Computed values

Calculations on Mn3Rh2Pt (space group P-3m1) with r2SCAN yield a vt (polycrystal) of 2.762 km/s and a θD from the mean sound velocity of 379.1 K.

Calculations on a neutral Si-on-Ge antisite (site 3 of 3) in Ge3Si (space group Pmc21) (32-atom cell, Ge-rich) with LDA (remark: doubtful: it includes the strain energy of another functional's geometry) yield a formation energy of -0.1 eV.

With TASK, we obtain for a (110)-oriented slab of WIr (around 8 angstroms thick, outermost iridium swapped out for rhodium) an E_vac − EF of 3.7 eV.

Calculations on the (100) surface of TiPSe (space group Immm) (10.0 Å film) with HSE06 yield an electronic density of states near the Fermi level (within about 0.2 eV) of 0.175 states/eV per atom.

With HISS, we obtain for the hexagonal CoAl6Ge2 (10-10) surface (space group #189) (23.0-Å-thick slab) (remark: doubtful: it includes the strain energy of another functional's geometry) a surface formation energy of 0.8 J/m².

With MACE-MPA-0 (machine-learned potential), we obtain for tetragonal Sc4SiGeO10 (space group #119) a vt (polycrystal) of 4.742 km/s and a θD from the mean sound velocity of 667.0 K.

With PET-OMat-S (machine-learned potential), we obtain for monoclinic MgZn3C4N8 (space group #5) a vt (polycrystal) of 2.665 km/s and a θD from the mean sound velocity of 372.6 K.

With r2SCAN, we obtain for MoCo3Al2 (space group P4/mmm) a formation energy of -0.3 eV per atom.

With PBEsol, we obtain for Cd incorporated on the In sublattice (6-fold site) in tetragonal In3S4 (space group #141) (substitution level 1/12) a substitution energy of -0.5 eV.

With PET-OMat-S (machine-learned potential), we obtain for tetragonal SrCaAg (space group #107) a compression modulus of 22 GPa.

Calculations on tetragonal Ti3CrMn4 (space group #123) with r2SCAN (remark: doubtful) yield a spin polarization near the Fermi level of -41.06 % and a maximum spin magnetic moment on a single atom of 3.176 Bohr magnetons.

With PBEsol+DMFT, we obtain for triclinic FeVP2O8F2 (space group #2) a maximum long-time d-shell magnetic moment in the paramagnetic phase of 4.696 Bohr magnetons and a maximum short-time (τ = 0) d-shell moment of 4.725 Bohr magnetons.

Calculations on the (10-10) surface of Nb2IrAl3 (space group P63/mmc) (4.5 Å film) with PBEsol yield a surface formation energy of 2.1 J/m².

With PBEsol, we obtain for tetragonal Cs2AlH5 (space group #123) an elastic modulus C44 of 21.01 GPa, an ω_max(Γ) of the simulation cell of 1469 cm^-1, an isotropic Poisson ratio (VRH) of 0.187, a longitudinal sound velocity vl (polycrystalline) of 3.528 km/s, a vt (polycrystal) of 2.190 km/s and a θD from the mean sound velocity of 270.1 K.

Calculations on the fcc nickel (110) surface (4.9-Å-thick slab) with PBEsol yield an electronic density of states near the Fermi level (within about 0.2 eV) of 2.100 states/eV per atom, a spin polarization near the Fermi level of -84.28 % and a maximum spin magnetic moment on a single atom of 0.725 Bohr magnetons.

With rev-vdW-DF2, we obtain for Nb incorporated on the W sublattice (next to 10 Si) in tetragonal TaW3GeSi7 (space group #99) (with 16.7% niobium) an electronic density of states near the Fermi level (within about 0.4 eV) of 0.232 states/eV per atom.

Calculations on rhombohedral Ti3NiS6 (space group #148) with PBEsol yield an electronic density of states near the Fermi level (within about 0.4 eV) of 0.431 states/eV per atom.

With LDA, we obtain for the (10-10) surface of NiAs-type CoS (space group P63/mmc) (14.3 Å film) a calculated energy band gap of 0.0 eV.

Calculations on a neutral Zn-on-Cd antisite in CdZn3Te4 (space group P-4m2) (32-atom cell, from the pure elements) with HSE06 (remark: doubtful: it includes the strain energy of another functional's geometry) yield a formation energy of -0.1 eV.

Calculations on a neutral P vacancy (site 2 of 4) in monoclinic Ga3Al3P4As2 (space group #8) (supercell of 36 atoms) with PBEsol yield a calculated largest energy gap near the Fermi level of 0.350 eV and a calculated E_LUMO − E_HOMO of 0.000 eV.

Calculations on a neutral W interstitial in monoclinic WSn3S5Se3 (space group #8) (supercell of 24 atoms) with r2SCAN yield an electronic density of states near the Fermi level (within about 0.4 eV) of 0.303 states/eV per atom.

Calculations on orthorhombic CsRb3Tl2Cl10 (space group #25) with HSE06 yield an avg. distance from Rb to its 10 NNs of 3.708 Å.

With MACE-MPA-0 (machine-learned potential), we obtain for Lu incorporated on the Ba sublattice (8-fold site) in tetragonal tribarium silicate (space group #140) (substitution level 1/12) a substitution energy of -0.7 eV.

With PBEsol, we obtain for the hexagonal Zr3Pt2AuAl3 (10-10) surface (space group #189) (5.9-Å-thick slab) an E_vac − EF of 3.7 eV.

With HSE06, we obtain for hexagonal GdPd2Ga3 (space group #191) a magnetic moment per atom of 1.2 μ_B/atom.

Calculations on the orthorhombic FeCo5Al6 (010) surface (space group #65) (12.0-Å-thick slab) with HSE06 (remark: doubtful: it includes the strain energy of another functional's geometry) yield a surface formation energy of 2.7 J/m².

With HSE06, we obtain for Si incorporated on the Bi sublattice in rhombohedral YBiO3 (space group #161) (substitution level 1/6) a cell parameter a of 6.135 Å, a c-axis length of 15.87 Å, a mean dopant-site bond length (CN = 6) of 2.427 Å and a relative change in volume per atom of 7.302 %.

Calculations on the tetragonal CaScPt2Al (100) surface (space group #119) (10.4-Å-thick slab) with HSE06 (remark: doubtful: it includes the strain energy of another functional's geometry) yield a surface formation energy of 1.2 J/m².

With AM05, we obtain for a neutral Pb vacancy in triclinic PbSnSe2 (space group #2) (32-atom supercell, referenced to the pure elements) (remark: doubtful: it includes the strain energy of another functional's geometry) a formation energy of 1.2 eV.

With HSE06, we obtain for the orthorhombic CsRbTlBi (010) surface (space group #44) (12.5-Å-thick slab) (remark: doubtful: it includes the strain energy of another functional's geometry) a surface formation energy of 0.2 J/m².

With r2SCAN, we obtain for orthorhombic In2Ga2As3Sb (space group #25) a cell parameter a of 4.242 Å, a unit cell dimension b of 8.456 Å and a c-axis length of 6.028 Å.

With r2SCAN, we obtain for a neutral O vacancy (site 3 of 8) in monoclinic ordered Mg0.625Zn0.375O (space group #6) (32-atom supercell, referenced to the pure elements) a formation energy of 5.4 eV.